Compound & Symmetry & Case & Method & Remark & Ionization potential [eV] \\
\hline
(110) half-Heusler GeNiTi surface & F$\bar{4}$3m & 9.9 Å thick & r2SCAN+rVV10 & - & 4.37 \\
rhombohedral cadmium bromide (CdBr$_2$) & R$\bar{3}$m & free-standing 2D crystal, 2-layer stack & r2SCAN+D3(BJ) & - & 7.58 \\
(11$\bar{2}$0) rhombohedral Al$_2$As$_5$BGa$_2$ surface & R3m & 3.9 Å thick & r2SCAN & - & 5.62 \\
(010) orthorhombic ordered Sc$_{0.75}$In$_{0.25}$N surface & Pmmn & 11.3 Å thick & TASK & - & 3.47 \\
orthorhombic BiFS & Pnma & free-standing 2D crystal, 1L nanosheet & HISS+SOC & - & 6.91 \\
orthorhombic scandium(III) sulfide (Sc$_2$S$_3$) & Fddd & (010)-oriented surface, 10.3 Å thick & HISS & - & 6.53 \\
GeSi2 & I41/amd & (001) surface, 12.4 Å film, hydrogen-capped & HSE12s & - & 5.21 \\
(11$\bar{2}$0) rhombohedral AlHRbSb surface & R3m & 13.1 Å thick & TASK & - & 3.71 \\
(100) orthorhombic KCO$_2$H surface & Cmcm & 5.8 Å thick & HISS & - & 8.84 \\
geikielite (magnesium titanate) & R$\bar{3}$ & (10$\bar{1}$1)-oriented surface, 12.5 Å thick & HISS & - & 7.95 \\
(11$\bar{2}$0) rhombohedral ordered LaP$_{0.5}$As$_{0.5}$ surface & R$\bar{3}$m & 8.5 Å thick & PBEsol & - & 3.40 \\
(010) monoclinic ordered Si$_{0.5}$Ge$_{0.5}$ surface & Cm & d$_{slab}$ = 7.9 Å, hydrogen termination & PBEsol & - & 4.56 \\
Mo5Se9Te & Cm & sheet, 1 layer & MS-PBEl & doubtful & 5.35 \\
(110) cubic CsLiO$_4$Se surface & F$\bar{4}$3m & 14.4 Å thick & PBEsol & - & 6.58 \\
RbGdTe4 & P4/nbm & (100) surface, 13.5 Å film & HSE06 & - & 4.87 \\
(11$\bar{2}$0) rhombohedral Br$_2$CaHg surface & R$\bar{3}$m & 4.1 Å thick & HISS & - & 6.12 \\
(001) monoclinic CsSe$_3$Te surface & P2$_1$/c & 13.1 Å thick & r2SCAN & - & 3.94 \\
(100) orthorhombic Ag$_3$AsSe$_4$ surface & Pmn2$_1$ & 4.0 Å thick & r2SCAN & - & 5.43 \\
Rb2Na3Br5 & C2/m & (010) surface, 8.9 Å film & r2SCAN+D3(BJ)-ATM & - & 5.71 \\
(11$\bar{2}$0) trigonal Cl$_6$LiRbSn surface & P312 & 9.7 Å thick & PBEsol+D3(BJ) & - & 6.10 \\
(010) orthorhombic beryllium silicon nitride surface & Pna2$_1$ & 14.4 Å thick & r2SCAN & - & 6.59 \\
(001) orthorhombic potassium cyanide surface & Pmmn & 10.5 Å thick & N12-SX & - & 7.36 \\
(001) monoclinic Rb$_2$Se$_5$V surface & C2 & 9.8 Å thick & HSE06 & not the ground state; doubtful: the cell isn't fully relaxed & 4.30 \\
(100) orthorhombic ordered Mg$_{0.75}$Zn$_{0.25}$O surface & Imm2 & 5.2 Å thick & HISS & - & 6.58 \\
(001) monoclinic AlGa$_2$InSe$_6$ surface & C2/c & 6.5 Å thick & PBEsol & - & 5.91 \\
UBi2O6 & P-3m1 & (11-20) surface, 5.8 Å film & HSE06 & - & 6.86 \\
(110) monoclinic Bi$_2$F$_8$Fe surface & C2/m & 11.5 Å thick & HSE06 & - & 5.83 \\
(001) monoclinic IrO$_4$Sc surface & P2$_1$/c & 7.0 Å thick & HISS & - & 7.05 \\
SeSnTeZn & - & neutral tin-on-zinc antisite defect in a sheet, 36-atom host supercell & PBEsol & doubtful & 5.45 \\
Ca4GeS5 & - & (100) film, about 9 Å thick (on the ordered crystal's own axes), with Pb for the outermost Ca & r2SCAN & - & 4.49 \\
(11$\bar{2}$0) rhombohedral Ca$_2$LuO$_6$Sb surface & R$\bar{3}$ & 8.6 Å thick & r2SCAN+D4 & - & 5.97 \\
Bi₂O₂BrI & - & 2D slab & HSEsol & doubtful & 7.08 \\